Computed values

According to r2SCAN meta-GGA, In2PdRh (space group P4/mmm, #123) has a lattice parameter a of 3.160 angstrom and a c of 6.793 angstrom.